Simulation summary

We ran HSE06 on interstitial H near the Al2SiO5/GaN(0001) interface (N-face (000-1) GaN against a-Al2SiO5, interface 2, 2.8 Å into the amorphous side, neighbours 1 O (charge +1) or 1 Al (charge -1)) (remark: one site in one model; not converged with the cell's size; its depth differs with its charge; this method missed its lab check) and found that its effective correlation energy U (charge 0) is -3.25 eV.
We ran HSE06 on Ga vacancy near the interface of coherently strained Al0.25Ga0.75N on GaN(0001) (6.1 Å into the Al0.25Ga0.75N from interface 2, the N-face (000-1) of GaN against Al0.25Ga0.75N, site bonded to 4 N) (remark: one site in one model; the defect moves or rebonds away from this site; includes a wider rearrangement of the stack; a broken-symmetry spin state; this method missed its lab check) and found that its effective correlation energy U (charge +1) is 0.04 eV.
When Te on Si's site near the interface of pseudomorphic Si0.75Ge0.25 on Si(001) (depth 2.1 Å in Si0.75Ge0.25 from interface 1, 4 Si nearest neighbours) is calculated with TASK (remark: one site in one model; includes a wider rearrangement of the stack; the same calculation in HSE06 missed its lab check), the effective correlation energy U (charge +1) is 0.28 eV.
When interstitial H near the interface of SiO2 on Si(111) (3.4 Å into the amorphous SiO2 from interface 1, bonded to 1 O at charge +1, bonded to 1 Si at charge -1) is calculated with r2SCAN (remark: one site in one model; includes a wider rearrangement of the stack; its rebonding leaves an atom further out short of a bond; the H stays a proton, with its electrons on the stack's own atoms; the same calculation in HSE06 missed its lab check), the effective correlation energy U (charge 0) is -1.12 eV.
We ran HISS on interstitial H near the HfO2/Si(001) interface (0.6 Å on the a-HfO2 side of interface 2, the lower (001) face of Si, +1 state bonded to 1 O, -1 state bonded to 1 Si) (remark: one site in one model; the same calculation in HSE06 missed its lab check) and found that its effective correlation energy U (charge 0) is -1.89 eV.
We ran TASK on an As vacancy near the interface of HfO2 on In-terminated InAs(001) (8.1 Å into the InAs from interface 1, the upper cation-terminated (001) face of InAs against HfO2, at a site bonded to 4 In) (remark: one site in one model; includes a wider rearrangement of the stack; not converged with the cell's size; the same calculation in HSE06 missed its lab check) and found that its effective correlation energy U (charge -2) is -0.25 eV.
When Si-on-C substitution near the interface of a nitrided SiO2 layer on 4H-SiC(11-20) (5.3 Å past interface 2 into 4H-SiC, position bonded to 4 silicon atoms) is calculated with HSE06 (remark: one site in one model; this method missed its lab check), the effective correlation energy U (charge +1) is 0.47 eV.
When a vacant Al site near the interface of SiO2 on both polar faces of Al0.25Ga0.75N (3.9 Å into the Al0.25Ga0.75N from interface 2 (N-face (000-1) Al0.25Ga0.75N against SiO2), site bonded to 4 N) is calculated with TASK (remark: one site in one model; not converged with the cell's size; the same calculation in HSE06 missed its lab check), the effective correlation energy U (charge -1) is -0.11 eV.
We ran HISS on O interstitial defect in amorphous In2O3 (at a site where it rests at charge 0 as a peroxide ion, with O bonded to In at 2.20 Å, In at 2.49 Å, In at 2.58 Å, In at 2.65 Å, and O bonded to In at 2.21 Å, In at 2.27 Å, In at 2.31 Å) (remark: a learned potential made the glass; not checked against measurements, and a related check on crystals missed; a single hole may be bound too weakly; one site in one model; a lower form of another sort isn't counted) and found that its effective correlation energy U is -1.49 eV.
We ran r2SCAN on O interstitial in 4:1:1 (In:Ga:Zn) amorphous In-Ga-Zn oxide (site hosting a peroxide anion at net defect charge 0, cation–O distances 2.01 Å (Zn), 2.21 and 2.65 Å (both In) for one atom, 2.20 and 2.26 Å (both In) for the other) (remark: a learned potential made the glass; not checked against measurements, and a related check on crystals missed; a single hole may be bound too weakly; one site in one model; includes a lasting rearrangement of the glass) and found that its effective correlation energy U is -0.72 eV.
We ran TASK on In replacing Hf near the interface of an amorphous HfO2 layer on amorphous InGa3Zn2O8 (a-HfO2 side, 1.4 Å from interface 2, site with 6 O nearest neighbors) (remark: one site in one model; involves a charge at which the stack's own anions bond to each other; not converged with the cell's size; the same calculation in HSE06 missed its lab check) and found that its effective correlation energy U (charge 0) is -0.06 eV.
When an O vacancy near the interface of HfO2/SiO2 on Si0.75Ge0.25(001) strained to Si (2.5 Å into the amorphous SiO2 from interface 1, the upper (001) face of Si0.75Ge0.25 against SiO2, at a site bonded to 2 Si) is calculated with HISS (remark: one site in one model; the same calculation in HSE06 missed its lab check), the effective correlation energy U (charge +1) is -2.04 eV.
When an N vacancy near the interface of Si3N4 on the polar faces of GaN (3.7 Å into the amorphous Si3N4 from interface 2, the N face, (000-1), of GaN against Si3N4, at a site bonded to 3 Si) is calculated with HSE06 (remark: one site in one model; includes a wider rearrangement of the stack; not converged with the cell's size; this method missed its lab check), the effective correlation energy U (charge +2) is 0.02 eV.
We ran r2SCAN on interstitial H near the interface of SiO2 on relaxed Si0.25Ge0.75(001) (amorphous SiO2 layer, 5.7 Å away from interface 2, bonded to 1 oxygen when the charge is +1 and to 1 silicon when it is -1) (remark: one site in one model; its depth differs with its charge; the same calculation in HSE06 missed its lab check) and found that its effective correlation energy U (charge 0) is -1.21 eV.
When a regular Si atom (as a self-trapping site) near the interface of SiO2 on Si3N4 (a-Si3N4 side, 2.4 Å from interface 1, site with 4 N nearest neighbors) is calculated with HSE06 (remark: one site in one model; this method missed its lab check), the effective correlation energy U (charge -1) is 0.82 eV.
We ran HISS on H_i point defect near the interface of a-ZrO2 on a-Al2O3 (amorphous Al2O3 layer, 4.7 Å away from interface 2, bonded to 1 oxygen when the charge is +1 and to 2 aluminum when it is -1) (remark: one site in one model; its depth differs with its charge; the same calculation in HSE06 missed its lab check) and found that its effective correlation energy U (charge 0) is -3.40 eV.
We ran HSE06 on interstitial O near the Al2O3/GaN(0001) interface (2.2 Å into the GaN from interface 1, the Ga face, (0001), of GaN against Al2O3, bonded to 4 Ga at charge +2, bonded to 3 Ga at charge -2) (remark: one site in one model; not converged with the cell's size; this method missed its lab check) and found that its effective correlation energy U (charge -1) is -1.46 eV.
When a near-interface H_i at the InP(001)/pseudomorphic In0.5Ga0.5As interface (distance 7.0 Å into InP from interface 1, bonding: 1 P at q = +1, 1 In at q = -1) is calculated with HSE06 (remark: one site in one model; its depth differs with its charge; this method missed its lab check), the effective correlation energy U (charge 0) is -0.63 eV.
When O_i point defect near the interface of a-SiO2 on a-InGaZnO4 (1.2 Å into the amorphous InGaZnO4 from interface 1, bonded to 1 In + 1 O at charge +2, bonded to 2 Ga + 1 In at charge -2) is calculated with HSE06 (remark: one site in one model; the defect moves or rebonds away from this site; this method missed its lab check), the effective correlation energy U (charge 0) is 1.12 eV.
We ran r²SCAN+rVV10 on an interstitial H defect in the near-interface region of an amorphous HfO2/monolayer WS2 stack (0.4 Å from interface 2 on the monolayer WS2 side, q = +1: bonded to 1 O, q = -1: bonded to 1 Hf) (remark: one site in one model; the same calculation in HSE06 missed its lab check) and found that its effective correlation energy U (charge 0) is -4.05 eV.
We ran HSE06 on O_i near the o-Hf0.5Zr0.5O2(100)/a-SiO2 interface (0.2 Å into the orthorhombic Hf0.5Zr0.5O2 from interface 1, bonded to 1 Hf + 2 Zr at charge +1, bonded to 1 Hf + 2 Zr at charge -2) (remark: one site in one model; the defect moves or rebonds away from this site; this method missed its lab check) and found that its effective correlation energy U (charge 0) is 0.95 eV and its effective correlation energy U (charge -1) is -1.56 eV.
We ran HSE06 on a Ga vacancy near the Al2O3/In0.5Ga0.5As(001) (As-terminated) interface (2.4 Å into In0.5Ga0.5As from interface 2, lower As-terminated (001) In0.5Ga0.5As against Al2O3, site bonded to 4 As) (remark: one site in one model; the defect moves or rebonds away from this site; not converged with the cell's size; this method missed its lab check) and found that its effective correlation energy U (charge +2) is -1.34 eV, its effective correlation energy U (charge +1) is 1.85 eV, its effective correlation energy U (charge 0) is -0.59 eV, its effective correlation energy U (charge -1) is 0.96 eV and its effective correlation energy U (charge -2) is -0.74 eV.
We ran HSE06 on the H interstitial near the Al2O3/4H-SiC(0001) interface (d = 2.4 Å into a-Al2O3, interface 2 (4H-SiC C face, (000-1)), 1O bonded at charge +1, 2Al bonded at charge -1) (remark: one site in one model; the H stays a proton, with its electrons on the stack's own atoms; its depth differs with its charge; this method missed its lab check) and found that its effective correlation energy U (charge 0) is -4.22 eV.
We ran r2SCAN on V_As near the In0.5Al0.5As/In0.5Ga0.5As(001) interface, with the In0.5Al0.5As pseudomorphic (distance into In0.5Ga0.5As from interface 1: 3.7 Å, first coordination shell of 2 Ga and 2 In) (remark: one site in one model; not converged with the cell's size; the same calculation in HSE06 missed its lab check) and found that its effective correlation energy U (charge 0) is -0.04 eV and its effective correlation energy U (charge -1) is 0.40 eV.
When Cu replacing In near the interface of an amorphous HfO2 layer on amorphous In3GaZn2O8 (a-In3GaZn2O8 side, 0.6 Å from interface 2, site with 6 O nearest neighbors) is calculated with HSE06 (remark: one site in one model; not converged with the cell's size), the effective correlation energy U (charge -1) is 2.38 eV.
We ran TASK on near-interface oxygen vacancy in a-La2O3/a-HfO2 (a-HfO2 side, 5.4 Å from interface 1, site with 3 Hf nearest neighbors) (remark: one site in one model; not converged with the cell's size; a lower structure may be missing; the same calculation in HSE06 missed its lab check) and found that its effective correlation energy U (charge +1) is -0.38 eV.
When H_i near the a-Al2O3/bixbyite In2O3(001) interface (at a depth of 2.6 Å inside bixbyite In2O3 measured from interface 2, with 1 O bond(s) in the +1 charge state and 1 In bond(s) in the -1 charge state) is calculated with r2SCAN (remark: one site in one model; the same calculation in HSE06 missed its lab check), the effective correlation energy U (charge 0) is -2.98 eV.
We ran TASK on a Ga vacancy near the interface of Si3N4 on the polar faces of Al0.25Ga0.75N (3.9 Å into the Al0.25Ga0.75N from interface 2 (N-face (000-1) Al0.25Ga0.75N against Si3N4), site bonded to 4 N) (remark: one site in one model; a nearby site is lower; a lower state of another sort isn't counted; the defect moves or rebonds away from this site; the same calculation in HSE06 missed its lab check) and found that its effective correlation energy U (charge -1) is 0.23 eV.
When an interstitial O2 molecule in amorphous In-Ga oxide (In:Ga = 1:5) (at a site beside a void where it rests at charge 0 as a triplet O2 molecule, with O bonded to In at 2.55 Å, and O bonded to no metal) is calculated with HISS (remark: a learned potential made the glass; not checked against measurements, and a related check on crystals missed; one site in one model; includes a lasting rearrangement of the glass), the effective correlation energy U is 0.36 eV.
We ran TASK on interstitial O near the interface of amorphous Al2O3 on amorphous In3GaZn2O8 (2.4 Å into the amorphous In3GaZn2O8 from interface 1, bonded to 2 Ga + 1 O at charge +2, bonded to 2 Ga + 1 Zn at charge -2) (remark: one site in one model; the defect moves or rebonds away from this site; not converged with the cell's size; its depth differs with its charge; the same calculation in HSE06 missed its lab check) and found that its effective correlation energy U (charge -1) is -0.49 eV.
We ran TASK on an As monovacancy near the interface of HfO2-capped, Ga-terminated GaAs(001) (interface 1 (HfO2 on the upper cation-terminated (001) face of GaAs), 4.7 Å into GaAs, bonded to 4 Ga) (remark: one site in one model; the defect moves or rebonds away from this site; not converged with the cell's size; the same calculation in HSE06 missed its lab check) and found that its effective correlation energy U (charge -1) is 0.52 eV and its effective correlation energy U (charge -2) is -0.55 eV.
When oxygen interstitial defect in a-In-Ga-O, In/Ga = 1/1 (at the position where it settles into a peroxide moiety at charge 0, one O threefold coordinated by In at 2.26, 2.31 and 2.41 Å, the other twofold at 2.16 and 2.30 Å) is calculated with HISS (remark: a learned potential made the glass; not checked against measurements, and a related check on crystals missed; a single hole may be bound too weakly; one site in one model; a lower form of another sort isn't counted), the effective correlation energy U is -1.32 eV.